DFT results

Formula & Symmetry & System & Functional & Remark & Result & observed \\
\hline
Cu$_{2}$CdGeS$_{3}$Te & Cm, no. 8 & - & PET-OMAD-S+D3(BJ) (machine-learned potential) & - & mean atomic volume 21 A^3/atom & - \\
FrY$_{2}$F$_{7}$ & Cmmm, no. 65 & - & hybrid DFT (HSE06) & - & calculated largest gap near E$_{F}$ 8.474 eV; calculated energy separation between the highest filled and lowest empty states 8.474 eV & - \\
ZrTaSeTe$_{3}$ & P3m1, no. 156 & - & r2SCAN+D3(BJ) & - & lattice parameter a 3.786 angstrom; lattice parameter c 13.31 angstrom & - \\
SrAu$_{2}$ZnGa & I$\bar{4}$m2, no. 119 & indium on the gallium site, 1/5 substitution & AM05 & doubtful: it includes the strain energy of another functional's geometry & substitution energy E$_{sub}$ 0.2 eV & - \\
RhTe$_{6}$Cl$_{3}$ & R$\bar{3}$c, no. 167 & bromine on the chlorine site, 1/12 substitution & DD-RSH-CAM & - & calculated largest gap near E$_{F}$ 1.839 eV; calculated energy separation between the highest filled and lowest empty states 1.839 eV & - \\
CrAl2 & - & (001) film, about 12 Å thick & DFT (r2SCAN) & doubtful & work function φ 4.6 eV & - \\
In2SeS & Imm2 & neutral H interstitial, 32-atom cell & MS0 & - & calculated largest gap near E$_{F}$ 1.022 eV; calculated energy separation between the highest filled and lowest empty states 0.000 eV & - \\
ordered W$_{0.75}$Mo$_{0.25}$Se$_{0.75}$Te$_{1.25}$ & Cm, no. 8 & - & hybrid DFT (HSE06) & - & calculated largest gap near E$_{F}$ 1.196 eV; calculated energy separation between the highest filled and lowest empty states 1.196 eV & - \\
RbNdO$_{2}$ & R$\bar{3}$m, no. 166 & (11$\bar{2}$0) face, t$_{film}$ = 3.6 Å & DFT (r2SCAN) & - & conduction band minimum below the vacuum level 1.0 eV & - \\
ZrCuSiP & P4/nmm, no. 129 & (100) face, t$_{film}$ = 3.6 Å & DFT-LDA & doubtful: it includes the strain energy of another functional's geometry & specific surface energy 2.0 J/m² & - \\
tristrontium aluminate & I4/mmm, no. 139 & (101) face, t$_{film}$ = 7.4 Å & hybrid DFT (HSE06) & - & calculated lowest direct band-gap energy E$_{dir}$ 4.417 eV & bulk Sr3Al2O6 (Pa-3): band gap 6.3 eV \\
CaPtSn & P$\bar{6}$2m, no. 189 & - & DFT (r2SCAN) & - & lattice parameter a 7.402 angstrom; lattice parameter c 4.186 angstrom; ρ 8.876 g/cm3; mean nearest-neighbour distance 2.878 angstrom; minimum atomic pair distance r$_{min}$ 2.801 angstrom & - \\